r2SCAN+U gives AmCoO3 in C2/m an average volume per atom of 11.3 Å³/atom.
r2SCAN+U gives Na2USnCl8 in P2/m an average Bader volume per Na atom of 9.7 Å^3, an average Bader volume per U atom of 19.1 Å^3, an average Bader volume per Sn atom of 23.3 Å^3 and an average Bader volume per Cl atom of 35.6 Å^3.
r2SCAN+U predicts that Mn4Cu3AgO12 in Im-3 has a net magnetization of 0.40 μ_B/atom.
DFT-r2SCAN predicts that PtIr3Mg2Ge4 in P-4m2 has a 11 component of the elastic stiffness tensor in Voigt notation of 175 GPa, a 12 component of the elastic stiffness tensor in Voigt notation of 140 GPa, a 13 component of the elastic stiffness tensor in Voigt notation of 128 GPa, a 33 component of the elastic stiffness tensor in Voigt notation of 269 GPa, a 44 component of the elastic stiffness tensor in Voigt notation of 28.3 GPa and a 66 component of the elastic stiffness tensor in Voigt notation of 65.9 GPa.
r2SCAN+U shifted to the HSE06 gap gives V2O3F3 in P1 a long-wavelength index of refraction of 2.08, an electronic dielectric constant of 4.34, an index of refraction at 589 nm of 2.22, an optical birefringence (λ → ∞) of 0.309, a 589 nm birefringence of 0.375 and an optical absorption edge at 1 μm⁻¹ (direct transitions only) of 2.66 eV.
DFT-r2SCAN predicts that Al2Ag4Sc3 in C2/m has an electron occupation of the 3d subshell per scandium atom of 1.8, an occupied Sc 3d band centre relative to EF of -1.78 eV, an electron occupation of the 4d subshell per silver atom of 9.7, an occupied Ag 4d band centre relative to EF of -5.37 eV, an electron occupation of the 3p subshell per aluminum atom of 2.8 and an occupied Al 3p band centre relative to EF of -2.53 eV.
DFT-r2SCAN predicts that AuTi6As2 in P-62m has a ρλ product along the least favorable axis of 48.5 ×10⁻¹⁶ Ω m².
r2SCAN+rVV10 predicts that C8H24F6N7NiP in P-1 has a DOS effective mass md* of the conduction band of 11 m_e, a NC (300 K) of 9.2e+20 cm^-3, an energy offset of the next same-spin conduction band of 0.53 eV, a hole DOS mass mdh of 19 m_e, a VB effective density of states at room temperature of 2e+21 cm^-3 and a separation of the two highest valence bands in the VBM spin channel of 0.22 eV.